formula, case, theory, mean C–W bond distance between adsorbate and surface [Å], mean N–W bond distance between adsorbate and surface [Å], mean qB of the largest adsorbed fragment of each molecule [e], "inhibitor-induced change in the dipole moment of the cell, relative to the uninhibited surface, positive if its positive end points away from the surface [e Å]"
bare W(110) surface, "full inhibitor layer of p-toluidine (bound by toluidine → C7H8N* + ½ H2), 1.48 nm² slab cell, inhibitor loading 2.0 molecules/nm²", r²SCAN+rVV10, 2.44, 2.24, -1.69, 1.98